Simulation summary

Formula, Space group, System, Theory, Remark, Result
gaseous AuCl(N2), -, name: chloro(dinitrogen)gold, ωB97M-V//ωB97X-D3(BJ), -, Cl 3p weight in the hole orbital created by vertical ionization 81 %; Au 5d weight in the hole orbital created by vertical ionization 16 %; root-mean-square orbital radius r_rms of the electron removed by vertical ionization 1.6 Å
"C in an interstice of the coincidence-type interphase boundary between (110)-oriented tetragonal WSi2 and (0001)-oriented, Ta-terminated WC-type TaN", -, "areal solute density 1/0.71 nm⁻², commensurate 4:9 surface cells, θ = 0.2°, ε(TaN) = 3.1%, 2.3%", DFT (PBEsol), "the same calculation in r2SCAN missed its lab check; an idealized interface, with no sites tried inside the TaN; the conductor would break within itself first", "change in Griffith work of interfacial separation per solute atom (Rice-Wang, negative if embrittling), solute on the TaN fracture surface -0.63 eV"
amorphous InGaZnO4 generated with a cooling rate of 270 K/ps, -, "O atom (bonded to 1 Ga and 2 Zn; 2.48 Å from the defect) at interstitial H (charge +1; as a hydroxyl; nearest metals Ga at 2.4 Å, In at 2.6 Å, In at 2.8 Å, Zn at 2.9 Å and Ga at 3.1 Å)", DFT (r2SCAN), "not checked against measurements; a learned potential made the glass; without the cell's charged background, about 0.2 eV higher per unit of positive charge; with the core hole its sign may differ", "O 1s binding energy shift in the initial-state approximation, relative to the O mean in the pristine film -0.73 eV; defect-induced initial-state shift in the O 1s binding energy of the same atom 0.07 eV"
hexagonal lanthanum sesquioxide, -, "Mn_La, M_tot = 1 μ_B at q = +3, M_tot = 2 μ_B at q = +2", DFT (r2SCAN), the spin is unsure; may be a broken-symmetry spin state; one charge would lose its carrier to a band, offset ΔQ of the potential energy curve minima for charge states +3 and +2 2.35 amu^½ Å; largest atomic displacement between the +3 and +2 charge states 0.20 Å
elementary step CO* → C* + O* on NiAl(110) (Al/Ni-terminated), -, -, harmonic transition-state theory on optB88-vdW//rev-vdW-DF2, the same calculation in rev-vdW-DF2 missed its lab check on barriers, log10 k_fwd (s⁻¹) at 200 °C -4.0; log10 k_fwd (s⁻¹) at 300 °C -1.3; log10 k_fwd (s⁻¹) at 400 °C 0.7; log10 of the backward rate constant in site⁻¹ s⁻¹ at 300 °C and unit coverages -3.3; log₁₀ of the surface reaction probability per collision from the gas phase at 300 °C -6.6
Zn in place of one Ni atom 3.3 Å below the Ni/Si-terminated NiSi(010) surface, -, axes b < a < c, rev-vdW-DF2, this method missed its lab check on pure metals, "formation energy of substitutional Zn on the Ni site, referenced to solid Zn and ferromagnetic solid Ni 2.01 eV; E_segr from a like site at 5.0 Å depth to this site (negative if exothermic) -0.06 eV"
HfNi2Si2, No. 139, "(100) surface orientation, [010] transport direction, no grain boundaries, purely diffuse surface scattering", r²SCAN + a Boltzmann size-effect model, not checked against measurements; its bulk resistivity comes from a calculation that missed its lab check, electrical resistivity at T = 295 K for a square cross-section interconnect line with 5 nm width 44.9 μΩ cm; electrical resistivity at T = 295 K for a square cross-section interconnect line with 10 nm width 29.6 μΩ cm; electrical resistivity at T = 295 K for a square cross-section interconnect line with 20 nm width 22.1 μΩ cm
ZrN (zirconium(III) nitride), No. 225, "isolated [100] nanowire with a diameter of 0.63 nm, made, 12 atoms per unit cell, composition Zr6N6, T = 300 K, transport along the wire axis", PBEsol + non-self-consistent spin-orbit coupling on rescaled r²SCAN geometries, not checked against measurements, conductance in the ballistic limit 3.99 G₀; ballistic electrical conductance divided by cross-section area 0.996 ×10¹⁵ S/m²; Sharvin conductance per unit area relative to the bulk value 0.947; CRTA conductivity divided by the bulk value at identical τ 0.720
hydroxylated α-Al2O3(0001) slab bearing 15.3 bridging OH per square nanometer of surface, -, "band of the O-H stretch of hydrogen-bonded OH bonded to two Al (one mode per cell) at the reacting site before the step O-H* + O-HfCl3* → (O)2HfCl2* + HCl (earlier: HfCl4 binds at O-H and loses Cl as HCl), in-plane cell area of 1.4 nm²", r²SCAN+rVV10, such values missed their lab check in r2SCAN+rVV10, ω_harm 3608 cm-1; harmonic vibrational frequency upon H-to-D isotopic substitution 2627 cm-1
"dried amorphous SiO2, with strained, exposed Si and 1.4 free OH per nm²", -, "reaction Mo(CO)6 → Mo(CO)5* + CO, 1.45 nm² cell", r²SCAN+rVV10, one patch of a glass that a learned potential made; the slab has a lower form, partial charge of the reacting O atom at the transition state from Bader analysis -1.46 e; partial charge of the reacting Mo atom at the transition state from Bader analysis 1.42 e; partial charge of the reacting C atom at the transition state from Bader analysis 1.11 e
α-AlF3(01-12) with an added AlF3 monomer, -, "ligand transfer F* + AlCl(CH3)2 → Cl* + AlF(CH3)2, which hands Cl to the added Al atom (originally bonded to 5 F), surface area of 1.92 nm² per cell", transition-state theory on HSE06-D3(BJ)//r²SCAN+rVV10, r2SCAN+rVV10 missed its lab check on barriers; a higher saddle may lie on the way; a more strongly bound state lies off this path; the barrier may be largely the molecule's release from another site; the products lie above the transition state, log10 of the rate constant (s⁻¹) from the adsorbed state at 150 °C -7.2; log10 of the rate constant (s⁻¹) from the adsorbed state at 250 °C -3.1; log10 of the rate constant (s⁻¹) from the adsorbed state at 350 °C -0.3
amorphous HfO2 with 6.7×10¹⁴ OH/cm², -, "reaction [C2H2N3]* + Hf(NMe2)4 → NMe2* + [C2H2N3]Hf(NMe2)3* (Hf(NMe2)4 = tetrakis(dimethylamido)hafnium) at a full inhibitor layer of 1,2,4-triazole (bound by triazole + OH* → C2H2N3* + H2O; 4.2 per nm²), less one molecule per cell,, A = 1.19 nm² per cell", HSE06-D3(BJ)//r²SCAN+rVV10, not checked against measurements; one patch of a glass that a learned potential made, "ΔE, separated reactants → adsorbed products -1.04 eV"